Ga7AlAs8 (space group F-43m), P on Ga's site, an ordered alloy, on the 4a site with 4 As neighbours at a mean 2.46 Å; HSE06; distance from the P atom to its nearest neighbour, As (charge 0) 2.43 Å; displacement of the P atom from the lattice site (charge 0) 0.19 Å